Compound & System & Functional & Calculated direct gap Eg,dir [eV] \\
\hline
SSeZr & sheet & revPBE & 1.268 \\